First-principles data

Crystal & Case & Method & Remark & Result \\
\hline
bare Co(0001) slab & surface Co atom (bonded to 9 Co, and to C of the adsorbate; level with the adsorbate-free surface's top heavy atom; one of 2 alike) beside reacted EtI (split into C2H5 (on Co) and I (on Co)), coverage 1.19 per nm² & r²SCAN on r²SCAN+rVV10 geometries & other products may be lower & net Bader charge of the cobalt atom in the ground state 0.10 e; Bader charge of Co with the core hole (hole charge included) -0.02 e; Co local magnetic moment (spin part, ground state) 1.79 μB; local spin magnetic moment on Co in the core-hole state 0.47 μB \\
clean CoSi2(111) with the surface stacking sequence Si/Co/Si & surface Co atom (bonded to 7 Si, and to C of the adsorbate; 0.4 Å below the adsorbate-free surface's top heavy atom) beside reacted CF3COOH (split into OH (on Co and Si) and C2F3O (on Co and Si)), coverage 0.91 per nm² & r²SCAN on r²SCAN+rVV10 geometries & other products may be lower & net Bader charge of the cobalt atom in the ground state -0.81 e; Bader charge of Co with the core hole (hole charge included) -0.61 e \\